First-principles data

Calculations on the point defect Si_Te in Ag2CdSiTeS3 (Cm, monoclinic) with the study of a defect (r2SCAN, along one configuration coordinate) yield a defect emission linewidth (FWHM) at T = 300 K of 0.28 eV and a defect electron-phonon coupling strength (Huang-Rhys S) of 8.1.
Calculations on the point defect Rh_V in BaV8O21 (P-1, triclinic) with the study of a defect (r2SCAN, along one configuration coordinate) yield a defect emission linewidth (FWHM) at T = 300 K of 0.48 eV and a defect electron-phonon coupling strength (Huang-Rhys S) of 5.8.
With the study of a defect (r2SCAN, along one configuration coordinate), we obtain for the point defect Ta_Cu in Cu2ZnSiSe2S2 (C2, monoclinic) a defect emission linewidth (FWHM) at T = 300 K of 0.33 eV and a defect electron-phonon coupling strength (Huang-Rhys S) of 17.7.
With the study of a defect (r2SCAN, along one configuration coordinate), we obtain for As on S's site in SnS2 (Fd-3m) a defect emission linewidth (FWHM) at T = 300 K of 0.36 eV and a defect electron-phonon coupling strength (Huang-Rhys S) of 16.4.
With the study of a defect (r2SCAN+rVV10, along one configuration coordinate), we obtain for the point defect Be_Sc in Ba3ScBi3 (Cmce, orthorhombic) a defect emission linewidth (FWHM) at T = 300 K of 0.27 eV and a defect electron-phonon coupling strength (Huang-Rhys S) of 16.0.
With the study of a defect (r2SCAN, along one configuration coordinate), we obtain for Zn on Ga's site in Ga2Al4O8(O2) (Pnnm) a defect emission linewidth (FWHM) at T = 300 K of 0.99 eV and a defect electron-phonon coupling strength (Huang-Rhys S) of 17.8.
With the study of a defect (r2SCAN+rVV10, along one configuration coordinate), we obtain for the point defect B_Ge in beta-GeS2 a defect emission linewidth (FWHM) at T = 300 K of 0.51 eV and a defect electron-phonon coupling strength (Huang-Rhys S) of 19.9.
Calculations on the point defect Ag_Cd in HgCd2S3 (Cc, monoclinic) with the study of a defect (r2SCAN+rVV10, along one configuration coordinate) yield a defect emission linewidth (FWHM) at T = 300 K of 0.23 eV.
With the study of a defect (r2SCAN, along one configuration coordinate), we obtain for the point defect Na_Cd in CdGaON (Pca21, orthorhombic) a defect emission linewidth (FWHM) at T = 300 K of 0.44 eV and a defect electron-phonon coupling strength (Huang-Rhys S) of 10.1.
With the study of a defect (r2SCAN, along one configuration coordinate), we obtain for the point defect N_S in InS (Pnnm, orthorhombic) a defect emission linewidth (FWHM) at T = 300 K of 0.38 eV and a defect electron-phonon coupling strength (Huang-Rhys S) of 21.6.
Calculations on the point defect Bi_Se in ordered W0.75Mo0.25Se2 (P-6m2, hexagonal) with the study of a defect (r2SCAN+rVV10, along one configuration coordinate) yield a defect emission linewidth (FWHM) at T = 300 K of 0.14 eV.
Calculations on the point defect Tl_Cd in ordered Mg0.8Cd0.2Se (P3m1, trigonal) with the study of a defect (r2SCAN+rVV10, along one configuration coordinate) yield a defect emission linewidth (FWHM) at T = 300 K of 0.37 eV and a defect electron-phonon coupling strength (Huang-Rhys S) of 17.8.
With the study of a defect (r2SCAN, along one configuration coordinate), we obtain for the point defect Be_Al in CaAl2O4 (P21/c, monoclinic) a defect emission linewidth (FWHM) at T = 300 K of 0.82 eV and a defect electron-phonon coupling strength (Huang-Rhys S) of 20.3.
Calculations on Na on Mg's site in forsterite (Mg2SiO4) (Pnma) with the study of a defect (r2SCAN, along one configuration coordinate) yield a defect emission linewidth (FWHM) at T = 300 K of 0.78 eV and a defect electron-phonon coupling strength (Huang-Rhys S) of 16.6.